Calculated properties

Crystal	Space group	Functional	Result
PtGa	Pnma	PBEsol	calculated density 13.59 g cm⁻³; N(EF) 0.33 per eV per atom
Li4TeO5	P-1	r2SCAN	calculated density 4.29 g cm⁻³; ΔE vs. competing phases -45 meV atom⁻¹; energy of cohesion 4.19 eV atom⁻¹
LiSnBr3	R3c	r²SCAN+rVV10	calculated density 4.22 g cm⁻³; energy of cohesion 3.08 eV atom⁻¹
Ba8HfSn7O24	P4/mmm	r2SCAN	calculated density 7.31 g cm⁻³; ΔE vs. competing phases 1 meV atom⁻¹; energy of cohesion 5.46 eV atom⁻¹